Calculated properties

According to r²SCAN, tetragonal Ba₃In₂O₆ (barium indium oxide) [I4/mmm] (+0.75% uniaxial strain along [100]) has a calculated Eg^dir of 1.917 eV.

At the PBEsol level, monoclinic InAl₂Cu₄BS₈ [C2] (-1% biaxial strain in the (001) plane) shows a calculated Eg^dir of 1.346 eV.